At the rev-vdW-DF2 with spin-orbit coupling level, MoS₂ (3 layers, stacking AbA/BaB/AbA) (atomic planes listed from the bottom, A/B/C for anions and a/b/c for cations) (remark: not checked against measurements) shows a V_2 − V_1 (mean electrostatic potential at each layer's atoms, layers numbered from the bottom) of 8.5 mV and a V_3 − V_2 (mean electrostatic potential at each layer's atoms, layers numbered from the bottom) of -8.5 mV.

At the rev-vdW-DF2 with spin-orbit coupling level, a 6-monolayer-thick WS₂ film stacked AbA/BcB/AbA/BcB/AbA/BcB from bottom to top (atomic planes listed from the bottom, A/B/C for anions and a/b/c for cations) (remark: not checked against measurements) shows a V_2 − V_1 (mean electrostatic potential at each layer's atoms, layers numbered from the bottom) of -50.7 mV, a V_3 − V_2 (mean electrostatic potential at each layer's atoms, layers numbered from the bottom) of 59.2 mV, a V_4 − V_3 (mean electrostatic potential at each layer's atoms, layers numbered from the bottom) of -59.2 mV, a V_5 − V_4 (mean electrostatic potential at each layer's atoms, layers numbered from the bottom) of 59.1 mV and a V_6 − V_5 (mean electrostatic potential at each layer's atoms, layers numbered from the bottom) of -67.9 mV.